Within r2SCAN+U, the (11̄0) facet of Nd₈Cr₇RhO₂₄ in P1̄ is found to have a γ_surf of 1.71 J/m2.
Within r2SCAN+U, the (100) facet of Cu₂NiTeO₆ in I2₁2₁2₁ is found to have a γ_surf of 1.43 J/m2.